Computed values

rev-vdW-DF2 gives AlCl3 adsorbed on Al-terminated RuAl(100) precovered with 11.2 CO per nm² (1.07 nm² cell) (remark: it may split as it lands) an adsorbate Al–Cl bond length of 2.08 Å.

rev-vdW-DF2 predicts that Al(C<sub>2</sub>H<sub>5</sub>)Cl on η2-CuAl(001) with mixed Al/Cu termination (cell axes ordered b < c < a) has an adsorbate Al–Cl bond length of 2.33 Å.